Calculated properties

Formula  Space group  Functional  Result
Sc2Zn3Al3  No. 6  r²SCAN  distance between nearest aluminum atoms 2.76 Å; distance between the nearest zinc and aluminum atoms 2.76 Å; distance between the nearest scandium and zinc atoms 2.82 Å
Y6InSe5  C2/m  r²SCAN+rVV10  mean atomic volume 25 Å³/atom